Calculated properties

According to PBE0-D3(BJ), gaseous Sb(NCO)3 has a Sb-N distance (centre to ligand) of 2.015 Å, an intrinsic atomic orbital charge on the central Sb of 1.38 e and a Bader charge on the central Sb of 1.87 e.